DFT results

| Formula | System | Functional | Remark | net Bader charge of the helium atom [e] | max. glass-atom displacement [angstrom] | Energy cost of deforming the glass [eV] |
|---|---|---|---|---|---|---|
| amorphous Hf2Si2O5N2 network | one He atom, at one cell's bottleneck, in a ring of 1 Hf, 5 Si, 4 N and 2 O atoms, centred 1.98 Å from the nearest atom of the undisturbed glass, closest contact He to O 2.17 Å, at the transition state | r2SCAN+rVV10 | a learned potential made the glass | -0.03 | 0.19 | 0.09 |